DFT results

| crystal | case | method | remark | upper bound on the total one-step unimolecular decomposition rate constant, as log10(k/s⁻¹), at 100 °C | upper bound on the total one-step unimolecular decomposition rate constant, as log10(k/s⁻¹), at 200 °C | upper bound on the total one-step unimolecular decomposition rate constant, as log10(k/s⁻¹), at 300 °C | upper bound on the total one-step unimolecular decomposition rate constant, as log10(k/s⁻¹), at 400 °C | minimum possible temperature for the overall single-step unimolecular decomposition rate to reach 0.01 s⁻¹ [°C] |
|---|---|---|---|---|---|---|---|---|
| gaseous Hdmap | 10 Pa in 100 Pa of N2, Hdmap: 1-dimethylamino-2-propanol | unimolecular rate theory on r2SCAN-D4//PBE0-D3(BJ) | the same calculation in ωB97M-V missed its lab check on main-group rates; faster routes may be missing | -20.1 | -11.5 | -5.8 | -1.8 | 395 |
| gaseous cyclo[CH2CH2CH2CH2CH2CH2] | 10 Pa in 100 Pa of N2 | unimolecular rate theory on PBE0-D3(BJ) | the same calculation in ωB97M-V missed its lab check on main-group rates; faster routes may be missing | -37.3 | -25.6 | -17.9 | -12.5 | 745 |